r2SCAN+rVV10 run on Ti_4 on one layer of hexagonal BN (h-BN), lowest heaped or upright form finished: minimum intra-cluster Ti-Ti bond length = 2.50 Å, closest contact with a surface N atom = 2.16 Å, Bader net charge on the supported cluster (positive = electron-deficient) = 1.46 e, Σm_Hirshfeld over the cluster atoms (spin only) = 1.9 μB, E_adh, frozen free-cluster reference (positive = bound) = 2.51 eV
r2SCAN+rVV10 run on a 2-atom Ti cluster on α-cristobalite SiO2(101) with 4.9 F per nm², lowest heaped or upright form finished: minimum intra-cluster Ti-Ti bond length = 1.90 Å, closest contact with a surface F atom = 2.56 Å, Bader net charge on the supported cluster (positive = electron-deficient) = 0.27 e, Σm_Hirshfeld over the cluster atoms (spin only) = 1.9 μB, E_adh, frozen free-cluster reference (positive = bound) = 0.44 eV
r2SCAN+rVV10 run on a 6-atom Ti cluster on bare TaC(100), lowest flat-lying form (remark: its magnetic state differs between methods) finished: minimum intra-cluster Ti-Ti bond length = 2.74 Å, closest contact with a surface C atom = 2.01 Å, Bader net charge on the supported cluster (positive = electron-deficient) = 3.72 e, Σm_Hirshfeld over the cluster atoms (spin only) = 8.5 μB, E_adh, frozen free-cluster reference (positive = bound) = 19.14 eV
DFT (PBEsol) run on Ti_4 on clean tetragonal W2N(001) (β-Mo2N structure), lowest heaped or upright form (remark: the surface is metastable, as it has a lower form) finished: minimum intra-cluster Ti-Ti bond length = 2.64 Å, closest contact with a surface N atom = 2.04 Å, Bader net charge on the supported cluster (positive = electron-deficient) = 2.03 e, Σm_Hirshfeld over the cluster atoms (spin only) = 3.6 μB, E_adh, frozen free-cluster reference (positive = bound) = 10.96 eV
r2SCAN+rVV10 run on a 5-atom Ti cluster on monolayer MoS2, lowest heaped or upright form finished: minimum intra-cluster Ti-Ti bond length = 2.51 Å, closest contact with a surface S atom = 2.27 Å, Bader net charge on the supported cluster (positive = electron-deficient) = 3.51 e, Σm_Hirshfeld over the cluster atoms (spin only) = 0.9 μB, E_adh, frozen free-cluster reference (positive = bound) = 8.44 eV
r2SCAN+rVV10 run on Mo(110)-supported Ti6 cluster, lowest heaped or upright form finished: minimum intra-cluster Ti-Ti bond length = 2.45 Å, closest contact with a surface Mo atom = 2.35 Å, Bader net charge on the supported cluster (positive = electron-deficient) = 3.02 e, Σm_Hirshfeld over the cluster atoms (spin only) = 3.2 μB, E_adh, frozen free-cluster reference (positive = bound) = 18.63 eV
r2SCAN+rVV10 run on a 5-atom Ti cluster on Al(111), lowest heaped or upright form finished: minimum intra-cluster Ti-Ti bond length = 2.54 Å, closest contact with a surface Al atom = 2.58 Å, Σm_Hirshfeld over the cluster atoms (spin only) = 2.6 μB, E_adh, frozen free-cluster reference (positive = bound) = 9.35 eV
r2SCAN+rVV10 run on a 3-atom Ti cluster on TiN(111), with a full layer of NH in the places of the next N, lowest form found, including any reaction with the surface (remark: it reacts with the surface, and a lower structure may well be missing; an idealized termination) finished: minimum intra-cluster Ti-Ti bond length = 2.83 Å, closest contact with a surface H atom = 1.78 Å, Bader net charge on the supported cluster (positive = electron-deficient) = 5.24 e, Σm_Hirshfeld over the cluster atoms (spin only) = 0.0 μB, E_adh, frozen free-cluster reference (positive = bound) = 15.48 eV